DFT results

At the PBEsol level, BeCd3N2O (space group No. 123) shows a mean atomic volume of 12.9 Å³ per atom. According to rigid-ion Morse (force field), Ba2ZrSnO6 (space group Fm-3m) (at 3 GPa) has a mean atomic volume of 14.1 Å³ per atom. At the PET-MAD-S 1.6 (machine-learned potential) level, Ta2CSi (space group No. 26) shows a mean atomic volume of 14.3 Å³ per atom. According to PBEsol, Mg4Ba3O7 (space group No. 71) has a mean atomic volume of 16.2 Å³ per atom. According to MACE-MPA-0 (machine-learned potential), Mg3Ni2Rh (space group No. 123) has a mean atomic volume of 14.6 Å³ per atom. At the HSE06 level, GaIrMg (space group No. 107) (-1% (001) biaxial strain) shows a mean atomic volume of 15.0 Å³ per atom. According to PBEsol, In2SSe2 (space group Imm2) has a mean atomic volume of 27.5 Å³ per atom. According to PET-OMAD-S (machine-learned potential), AlIn3N2P2 (space group No. 8) has a mean atomic volume of 18.8 Å³ per atom. According to MACE-MPA-0 (machine-learned potential), Ti4N2PAs (space group No. 187) has a mean atomic volume of 12.5 Å³ per atom. According to HSE06+D3(BJ), TePBr (space group P3m1) has a mean atomic volume of 24.8 Å³ per atom. According to SevenNet-0 (machine-learned potential), Ga2Au2CaSr (space group No. 164) (uniaxial strain ∥ [1-100]: -1.5%) has a mean atomic volume of 23.9 Å³ per atom. According to r2SCAN+rVV10, Sc4SnS7 (space group No. 164) has a mean atomic volume of 21.8 Å³ per atom. At the PBEsol+D3 level, Ba3GeO (space group Pm-3m) shows a mean atomic volume of 29.8 Å³ per atom. According to r2SCAN, Zn6CdS7 (space group No. 160) has a mean atomic volume of 20.3 Å³ per atom. According to LDA, XeBr2 (space group No. 139) has a mean atomic volume of 38.8 Å³ per atom. According to LDA+SOC, elpasolite InNaK2F6 has a mean atomic volume of 14.6 Å³ per atom.